## tetragonal AuSr₈As₅ in I4̄, no. 82, 197Au Mössbauer spectrum
r2SCAN+rVV10 results
Mössbauer quadrupole splitting of gold: -0.25 mm/s
Vzz(Au): -2.35 ×10²¹ V/m²
gold electric field gradient (EFG) asymmetry parameter: 0.00

## orthorhombic In₄AuEu in Cmcm, no. 63, 197Au Mössbauer spectrum
r2SCAN results
Mössbauer quadrupole splitting of gold: 0.36 mm/s
Vzz(Au): 3.41 ×10²¹ V/m²
gold electric field gradient (EFG) asymmetry parameter: 0.16

## orthorhombic Al₃Ir₂Sr in Cmcm, no. 63, 193Ir Mössbauer spectrum
r2SCAN results
Mössbauer quadrupole splitting of iridium: -4.84 mm/s
Vzz(Ir): -31.4 ×10²¹ V/m²
iridium electric field gradient (EFG) asymmetry parameter: 0.04

## tetragonal Al₂AuTi₃ in P4/mmm, no. 123, 197Au Mössbauer spectrum
r2SCAN results
Mössbauer quadrupole splitting of gold: -2.19 mm/s
Vzz(Au): -20.6 ×10²¹ V/m²
gold electric field gradient (EFG) asymmetry parameter: 0.00

## orthorhombic AuCoNb in Cmcm, no. 63, 197Au Mössbauer spectrum
r2SCAN results
Mössbauer quadrupole splitting of gold: -1.37 mm/s
Vzz(Au): -12.9 ×10²¹ V/m²
gold electric field gradient (EFG) asymmetry parameter: 0.05

## orthorhombic IrYB₄ in Pbam, no. 55, 193Ir Mössbauer spectrum
r2SCAN results
Mössbauer quadrupole splitting of iridium: 0.23 mm/s
Vzz(Ir): 1.45 ×10²¹ V/m²
iridium electric field gradient (EFG) asymmetry parameter: 0.53

## hexagonal Au₃Mg₆Ba₂ in P6̄2m, no. 189, 197Au Mössbauer spectrum
r2SCAN results
Mössbauer quadrupole splitting of gold: -1.73 mm/s
Vzz(Au): -14.9 ×10²¹ V/m²
gold electric field gradient (EFG) asymmetry parameter: 0.76

## monoclinic IrSr₂NaO₆ in P2₁/c, no. 14, 193Ir Mössbauer spectrum
r2SCAN results
Mössbauer quadrupole splitting of iridium: -2.98 mm/s
Vzz(Ir): -19.2 ×10²¹ V/m²
iridium electric field gradient (EFG) asymmetry parameter: 0.16

## monoclinic AuTlPSe₂S in C2/m, no. 12, 197Au Mössbauer spectrum
r2SCAN+rVV10 results
Mössbauer quadrupole splitting of gold: -4.89 mm/s
Vzz(Au): -45.9 ×10²¹ V/m²
gold electric field gradient (EFG) asymmetry parameter: 0.16

## tetragonal AuIrZr₂ in P4/mmm, no. 123, 197Au Mössbauer spectrum
r2SCAN results
Mössbauer quadrupole splitting of gold: -0.74 mm/s
Vzz(Au): -6.95 ×10²¹ V/m²
gold electric field gradient (EFG) asymmetry parameter: 0.00

## orthorhombic PtIr₂W₂B₅ in Imm2, no. 44, 193Ir Mössbauer spectrum
r2SCAN results
Mössbauer quadrupole splitting of iridium: 2.23 mm/s
Vzz(Ir): 13.6 ×10²¹ V/m²
iridium electric field gradient (EFG) asymmetry parameter: 0.63

## rhombohedral InAuPtSr in R3m, no. 160, 197Au Mössbauer spectrum
r2SCAN results
Mössbauer quadrupole splitting of gold: 2.71 mm/s
Vzz(Au): 25.6 ×10²¹ V/m²
gold electric field gradient (EFG) asymmetry parameter: 0.00

## Sr3CuIrO6 in C2/c, 193Ir Mössbauer spectrum
r2SCAN results
Mössbauer quadrupole splitting of iridium: -4.68 mm/s
Vzz(Ir): -28.9 ×10²¹ V/m²
iridium electric field gradient (EFG) asymmetry parameter: 0.55

## RhPt2Au in P4/mmm, 197Au Mössbauer spectrum
r2SCAN results
Mössbauer quadrupole splitting of gold: 0.19 mm/s
Vzz(Au): 1.78 ×10²¹ V/m²
gold electric field gradient (EFG) asymmetry parameter: 0.00

## hexagonal IrLa₂Ge₃ in P6/mmm, no. 191, 193Ir Mössbauer spectrum
r2SCAN results
Mössbauer quadrupole splitting of iridium: 4.91 mm/s
Vzz(Ir): 31.8 ×10²¹ V/m²
iridium electric field gradient (EFG) asymmetry parameter: 0.00

## hexagonal ordered Ba₀.₅Sr₀.₅Au₂ in P6/mmm, no. 191, 197Au Mössbauer spectrum
r2SCAN results
Mössbauer quadrupole splitting of gold: 2.76 mm/s
Vzz(Au): 26.1 ×10²¹ V/m²
gold electric field gradient (EFG) asymmetry parameter: 0.00